{"compound": "a-Zr0.77Zn0.13Nb0.05Te0.05O1.895", "method": "r²SCAN+rVV10", "remark": "a learned potential made the glass; this method failed its lab check; its conductivities tend to be low", "Allen-Feldman thermal conductivity at 300 K [W/(m K)]": 0.966, "thermal diffusivity at 300 K [mm²/s]": 0.387}
{"compound": "amorphous Sn63In37 oxide", "method": "r²SCAN+rVV10", "remark": "a learned potential made the glass; this method failed its lab check; its conductivities tend to be low", "Allen-Feldman thermal conductivity at 300 K [W/(m K)]": 0.813, "thermal diffusivity at 300 K [mm²/s]": 0.328}
{"compound": "a-Si–C–N (22 at.% Si, 64 at.% C and 14 at.% N, 2.626 g/cm3)", "method": "r²SCAN+rVV10", "remark": "a learned potential made the glass; this method failed its lab check; its conductivities tend to be low", "Allen-Feldman thermal conductivity at 300 K [W/(m K)]": 1.39, "thermal diffusivity at 300 K [mm²/s]": 0.713}
{"compound": "a-Ga0.47In0.29Sn0.24O1.62", "method": "r²SCAN+rVV10", "remark": "a learned potential made the glass; this method failed its lab check; its conductivities tend to be low", "Allen-Feldman thermal conductivity at 300 K [W/(m K)]": 0.830, "thermal diffusivity at 300 K [mm²/s]": 0.326}